V2(SO4)3 in C2/c; r²SCAN+U; elastic constant C11 132 GPa; elastic constant C12 26.9 GPa; elastic constant C13 68.1 GPa; elastic constant C22 108 GPa; elastic constant C23 79.2 GPa; elastic constant C33 159 GPa
CsGdCrS3 in Cmcm; HSE06 hybrid DFT; calculated smallest valence-to-conduction band separation at the same k-point 2.23 eV
Ba2TaVS6 in C2/m; r2SCAN meta-GGA; average electron effective mass 1.00 mₑ
RbNdMnTe3 in Cmcm; r²SCAN+rVV10; n-type DOS effective mass 2.6 mₑ; electron effective density of states (Nc) at 300 K 1.1e+20 cm⁻³; ΔE to next CB (same spin) 0.00 eV; mh* 1.2 mₑ; density of states effective mass of holes 2.0 mₑ; Nv at 300 K 6.9e+19 cm⁻³